Computed values

| crystal | space group | case | functional | cell parameter a [Å] | unit-cell parameter b [Å] | c lattice constant [Å] | mass density [g cm⁻³] | mean nearest-neighbor separation [Å] | minimum first-shell distance around N [Å] |
|---|---|---|---|---|---|---|---|---|---|
| Zr2HfN3 | P2/m | -1.5% biaxial strain in the (001) plane | PBE | 5.530 | 3.185 | 8.043 | 9.449 | 2.262 | 2.243 |